First-principles data

When KCuTe (space group Cmcm) is calculated with GGA-PBEsol, the hole conductivity effective mass (directional harmonic mean) is 0.716 m₀.
We ran vdW-DF-cx on rhombohedral Ga2Al5As5Sb2 (space group R3m) and found that its hole conductivity effective mass (directional harmonic mean) is 0.176 m₀.
We ran r²SCAN on trigonal SrCaAg2P2 (space group P-3m1) and found that its hole conductivity effective mass (directional harmonic mean) is 0.106 m₀.
When rhombohedral Na2Li2SrP2 (space group R-3m) is calculated with WC (remark: doubtful), the hole conductivity effective mass (directional harmonic mean) is 0.391 m₀.
We ran GGA-PBEsol on cubic ZrIrSb (space group F-43m) and found that its hole conductivity effective mass (directional harmonic mean) is 0.361 m₀, its Voigt–Reuss–Hill shear modulus is 74.45 GPa, its E_VRH is 194.1 GPa, its elastic tensor component C11 is 257.8 GPa and its elastic tensor component C12 is 118.2 GPa.
When monoclinic Cd2Hg2ZnTe5 (space group Cm) is calculated with r²SCAN, the hole conductivity effective mass (directional harmonic mean) is 0.125 m₀.
We ran r2SCAN+rVV10 on triclinic Li2ReBr4Cl2 (space group P-1) (remark: not the ground state; doubtful) and found that its hole conductivity effective mass (directional harmonic mean) is 1.814 m₀.
We ran TM on tetragonal Rb2KNbO4 (space group I-42m) and found that its hole conductivity effective mass (directional harmonic mean) is 3.205 m₀.
When SrLa2PbO6 (space group R-3) is calculated with LDA, the hole conductivity effective mass (directional harmonic mean) is 1.134 m₀.
We ran GGA-PBEsol on MgCdZn4Se6 (space group Pmm2) and found that its hole conductivity effective mass (directional harmonic mean) is 0.285 m₀, its Voigt–Reuss–Hill shear modulus is 22.71 GPa, its E_VRH is 60.42 GPa, its isotropic Poisson ratio (VRH) is 0.330 and its v_L (polycrystal) is 4.209 km s⁻¹.
When rhombohedral CsLi2RhCl6 (space group R-3) is calculated with GGA-PBEsol (remark: doubtful), the hole conductivity effective mass (directional harmonic mean) is 3.337 m₀.
We ran r²SCAN on monoclinic In2Ga2S5Se (space group C2) and found that its hole conductivity effective mass (directional harmonic mean) is 0.716 m₀.
We ran rVV10 on monoclinic Al4Se3S3 (space group Cm) (remark: doubtful) and found that its hole conductivity effective mass (directional harmonic mean) is 0.712 m₀.
When BaZnSi2N4 (space group I-4) is calculated with WC, the hole conductivity effective mass (directional harmonic mean) is 1.325 m₀.
When triclinic Ca4Zn3HgAs4 (space group P1) is calculated with HISS, the hole conductivity effective mass (directional harmonic mean) is 0.479 m₀ and the mixing enthalpy with respect to C2/m CaZnAs and C2/m CaHgAs is -8.679 meV atom⁻¹.
When rhombohedral SrGeTe2 (space group R-3m) is calculated with GGA-PBEsol, the hole conductivity effective mass (directional harmonic mean) is 0.477 m₀, the Voigt–Reuss–Hill shear modulus is 27.01 GPa, the E_VRH is 67.25 GPa, the elastic tensor component C11 is 75.80 GPa and the elastic tensor component C12 is 18.05 GPa.
When trigonal Ga2B4As3Sb3 (space group P3m1) is calculated with r²SCAN, the hole conductivity effective mass (directional harmonic mean) is 0.188 m₀.
When monoclinic Hf2ZrS4Se2 (space group Cm) is calculated with r2SCAN+rVV10, the hole conductivity effective mass (directional harmonic mean) is 0.356 m₀.
When monoclinic In2HfBr6 (space group C2/m) is calculated with GAM (remark: doubtful), the hole conductivity effective mass (directional harmonic mean) is 1.737 m₀.
We ran mBEEF on Ti4Pt4Si3Ge (space group P-43m) and found that its hole conductivity effective mass (directional harmonic mean) is 0.697 m₀ and its mixing enthalpy with respect to F-43m TiPtGe and F-43m TiPtSi is -0.357 meV atom⁻¹.
When triclinic ScAsS4 (space group P-1) is calculated with r2SCAN+D3(BJ)-ATM (remark: doubtful), the hole conductivity effective mass (directional harmonic mean) is 1.581 m₀.
We ran r²SCAN on SrY2Te4 (space group P2/m) and found that its hole conductivity effective mass (directional harmonic mean) is 0.374 m₀.
We ran r2SCAN+SOC on rhombohedral Mg2Zn3S4Se (space group R3m) and found that its hole conductivity effective mass (directional harmonic mean) is 0.441 m₀.
We ran HSE on ScBiO4 (space group P2/c) (remark: doubtful) and found that its hole conductivity effective mass (directional harmonic mean) is 2.236 m₀.
We ran LDA+U on monoclinic Cu2InGaO4 (space group C2/m) (remark: doubtful) and found that its hole conductivity effective mass (directional harmonic mean) is 2.362 m₀.
When cubic CaSrMgMoO6 (space group F-43m) is calculated with LDA (remark: doubtful), the hole conductivity effective mass (directional harmonic mean) is 1.263 m₀.
We ran r2SCAN+D3(BJ)-ATM on orthorhombic SrCdO2 (space group Pnma) and found that its hole conductivity effective mass (directional harmonic mean) is 1.461 m₀.
We ran GGA-PBEsol on triclinic MnHfF6 (space group P-1) (remark: doubtful) and found that its hole conductivity effective mass (directional harmonic mean) is 1.764 m₀.
We ran OFR2 on rhombohedral RbK2Cu3AsP (space group R3m) and found that its hole conductivity effective mass (directional harmonic mean) is 0.766 m₀ and its mixing enthalpy with respect to R-3m RbK2Cu3As2 and R-3m RbK2Cu3P2 is 0.505 meV atom⁻¹.
When triclinic SrAs2Se2S2 (space group P1) is calculated with r2SCAN+D3(BJ)-ATM (remark: doubtful), the hole conductivity effective mass (directional harmonic mean) is 1.320 m₀.
When orthorhombic Pb2AlNbO6 (space group Pmm2) is calculated with GGA-PBEsol, the hole conductivity effective mass (directional harmonic mean) is 0.463 m₀, the Voigt–Reuss–Hill shear modulus is 87.60 GPa, the E_VRH is 221.7 GPa, the isotropic Poisson ratio (VRH) is 0.266 and the v_L (polycrystal) is 5.652 km s⁻¹.
When Co4As3PSeS3 (space group R3) is calculated with GGA-PBEsol, the hole conductivity effective mass (directional harmonic mean) is 0.471 m₀, the Voigt–Reuss–Hill shear modulus is 120.1 GPa, the E_VRH is 288.1 GPa, the elastic tensor component C11 is 312.1 GPa, the elastic tensor component C12 is 75.07 GPa and the elastic tensor component C13 is 92.31 GPa.